First-principles data

We ran DFT (r2SCAN) on ZrHfPb2O6 (P4mm) (-0.8% (110) biaxial strain) and found that its strain energy per atom is 1.871 meV/atom and its mean in-plane stress σ_∥ (positive = tensile) is -2.398 GPa.

When cubic SrTiO3 (Pm-3m) (+2.4% biaxial strain in the (001) plane, other dimensions held) is calculated with PBE+U, the strain energy per atom is 16.37 meV/atom and the mean in-plane stress σ_∥ (positive = tensile) is 8.226 GPa.

We ran DFT (r2SCAN) on orthorhombic magnesium silicon nitride (+2.4% [010] uniaxial strain) and found that its strain energy per atom is 4.240 meV/atom and its longitudinal stress in uniaxial tension (+) or compression (−) is 5.290 GPa.

When Cd7S3Se2Te2 (Imm2) (+1% biaxial (010) strain at constant perpendicular cell length) is calculated with Stillinger-Weber (force field), the strain energy per atom is 2.134 meV/atom and the mean in-plane stress σ_∥ (positive = tensile) is 1.199 GPa.

When SnGe2Si2 (Cm) (-3% biaxial (100) strain at constant perpendicular cell length) is calculated with GFN1-xTB (tight binding), the strain energy per atom is 25.82 meV/atom and the mean in-plane stress σ_∥ (positive = tensile) is -5.920 GPa.

We ran PET-OMAD-S+D3(BJ) (machine-learned potential) on Sb4Se3SI4 (Pm) (-1% [100] uniaxial strain) and found that its strain energy per atom is 0.331 meV/atom and its longitudinal stress in uniaxial tension (+) or compression (−) is -0.368 GPa.

We ran EAM (force field) on Co3Pt2Ni3 (Pm) (+4.5% uniaxial strain along [010]) and found that its strain energy per atom is 9.367 meV/atom and its longitudinal stress in uniaxial tension (+) or compression (−) is 5.106 GPa.

We ran GFN1-xTB (tight binding) on GeSi4 (R-3m) (-0.75% [1-100] uniaxial strain) and found that its strain energy per atom is 0.454 meV/atom and its longitudinal stress in uniaxial tension (+) or compression (−) is -0.876 GPa.

We ran PET-OMat-S (machine-learned potential) on copper pyrovanadate (C2/m) (+3.38% [100]/[010] shear strain) and found that its strain energy per atom is 0.440 meV/atom and its τ is 0.288 GPa.

When AlN (F-43m) (+1.6% biaxial strain in the (001) plane, other dimensions held) is calculated with PET-OMAD-S+D3(BJ) (machine-learned potential), the strain energy per atom is 7.074 meV/atom and the mean in-plane stress σ_∥ (positive = tensile) is 6.665 GPa.

We ran SevenNet-0 (machine-learned potential) on sodium indate (R-3m) (+2.4% (0001) biaxial strain) and found that its strain energy per atom is 11.22 meV/atom and its mean in-plane stress σ_∥ (positive = tensile) is 5.615 GPa.

When GaAl3AsSb3 (Cm) (+2% biaxial strain in the (100) plane, other dimensions held) is calculated with PET-OMAD-S (machine-learned potential), the strain energy per atom is 8.525 meV/atom and the mean in-plane stress σ_∥ (positive = tensile) is 2.393 GPa.

We ran PBEsol+D3(BJ) on Al3GaN4 (P-4m2) (-3.6% (110) biaxial strain) and found that its strain energy per atom is 25.98 meV/atom and its mean in-plane stress σ_∥ (positive = tensile) is -11.23 GPa.

We ran DFT (PBEsol) on Ti3Sr2BaO9 (P4/mmm) (+0.8% (001) biaxial strain) and found that its strain energy per atom is 1.665 meV/atom and its mean in-plane stress σ_∥ (positive = tensile) is 2.922 GPa.

We ran DFT (PBEsol) on ZnCd2SeTe2 (P3m1) (-0.8% (10-10) biaxial strain) and found that its strain energy per atom is 1.009 meV/atom and its mean in-plane stress σ_∥ (positive = tensile) is -0.583 GPa.

When murdochite-type MnNi6O8 ([110] axis strained by -1.5%, remaining dimensions unchanged) is calculated with MACE-MPA-0 (machine-learned potential) (remark: not the ground state), the strain energy per atom is 2.088 meV/atom and the longitudinal stress in uniaxial tension (+) or compression (−) is -4.399 GPa.

When Pt4RuMoSi6 (Pm) (+2.25% [010]/[001] shear strain) is calculated with PET-OMat-S (machine-learned potential), the strain energy per atom is 2.554 meV/atom and the τ is 2.466 GPa.

We ran DFT (PBEsol) on rock-salt SnTe (Fm-3m) (+1% biaxial strain in the (001) plane) and found that its strain energy per atom is 2.429 meV/atom and its mean in-plane stress σ_∥ (positive = tensile) is 1.379 GPa.

When Ge3Si (P3m1) (-1.5% (0001) biaxial strain) is calculated with Tersoff (force field), the strain energy per atom is 6.099 meV/atom and the mean in-plane stress σ_∥ (positive = tensile) is -3.036 GPa.

When Bi2Mo3Zr3 (R32) (-2% (0001) biaxial strain) is calculated with PET-MAD-S 1.6 (machine-learned potential), the strain energy per atom is 13.36 meV/atom and the mean in-plane stress σ_∥ (positive = tensile) is -5.761 GPa.

We ran PET-OMat-S (machine-learned potential) on Cd2ZnS2Se (P3m1) (+6.75% shear strain between [0001] and [1-100]) and found that its strain energy per atom is 6.187 meV/atom and its τ is 1.158 GPa.

When Si5C4Ge (I-4) (-0.5% (001) biaxial strain) is calculated with DFT (PBE), the strain energy per atom is 0.626 meV/atom and the mean in-plane stress σ_∥ (positive = tensile) is -1.681 GPa.

When Bi4Sb2Te9 (C2/m) (-4.5% [010] uniaxial strain) is calculated with PBE+D3(BJ), the strain energy per atom is 11.21 meV/atom and the longitudinal stress in uniaxial tension (+) or compression (−) is -2.474 GPa.

When Ni2Co3Si10 (Immm) (-2% (100) biaxial strain) is calculated with DFT (PBE), the strain energy per atom is 11.32 meV/atom and the mean in-plane stress σ_∥ (positive = tensile) is -6.965 GPa.